Task: estimate the PBEsol result for InAlN2 (I-42d) (remark: doubtful: it includes the strain energy of another functional's geometry).
Answer: energy per atom referenced to the P3m1 structure -83.15 meV per atom